crystal, symmetry, case, theory, remark, result
CoVSi, F-43m, (001)-plane biaxial strain: -2%, SevenNet-l3i5 (machine-learned potential), -, ΔE vs. the undeformed cell 5.612 meV atom⁻¹; mean in-plane stress (negative in compression) -3.185 GPa
GaAlSbBi, P3m1, -, WC, without LO-TO splitting, highest optical phonon frequency at Γ 311 cm^-1
AlBN2, Pmm2, at 6 GPa, PBE0, "doubtful: the step to a band edge, which was taken from another method's bands, may not hold here", calculated lowest direct bandgap 4.919 eV
RhKRbF6, F-43m, -, PBEsol, -, DOS within ~0.2 eV of EF 0.801 states/eV per atom; spin polarisation in the vicinity of the Fermi level -99.38 %; largest local magnetic moment (spin contribution) 0.684 Bohr magnetons
PtAgCuAl, Pmmm, -, MACE-MPA-0 (machine-learned potential), -, Voigt–Reuss–Hill shear modulus 49.24 GPa; Young's modulus E in the Hill approximation 133.2 GPa; Poisson's ratio (Voigt–Reuss–Hill average) 0.353; polycrystalline longitudinal sound velocity 4.404 km/s; polycrystalline shear wave velocity 2.100 km/s; ΘD (elastic) 287.5 K
NbTaN2, Ama2, (100)-plane biaxial strain: +1.6%, MACE-MPA-0 (machine-learned potential), -, atomic volume 11.2 Å3/atom
Co3LiO6, C2/m, (001)-plane biaxial strain: +2%, vdW-DF-C09, -, largest local magnetic moment (spin contribution) 0.538 Bohr magnetons; ΔE vs. the undeformed cell 9.530 meV atom⁻¹; mean in-plane stress (negative in compression) 7.681 GPa
BeBrCl, Pbam, -, PBE+D3(BJ), -, maximum distance from Br to its first-shell neighbors 2.188 Å
SnGeSSe, P3m1, -, PBEsol, -, ΔEf -0.29 eV per atom
cubic antiperovskite SnCa3O, -, "+2.25% [001] uniaxial strain, lateral dimensions fixed", PBE, without LO-TO splitting, highest optical phonon frequency at Γ 279 cm^-1
InB2AlP4, Amm2, -, PET-MAD-S 1.6+D3(BJ) (machine-learned potential), without LO-TO splitting, highest optical phonon frequency at Γ 681 cm^-1
Al2Cu3Ag3, R-3m, -, PET-OMat-S (machine-learned potential), without LO-TO splitting, highest optical phonon frequency at Γ 243 cm^-1